GaSbO$_{4}$ [P2/c]; MACE-MPA-0 (machine-learned potential); volume 11.0 Å3/atom
Na$_{2}$Ga$_{2}$OSe$_{3}$ [C2], -1% uniaxial strain along [010]; PBEsol; minimum optical phonon frequency ω$_{min}$ at the Γ point (imaginary modes negative) 59.94 cm⁻¹; orientationally averaged electronic relative permittivity ε$_{r}$,∞ 5.320; direction-averaged n(0) 2.307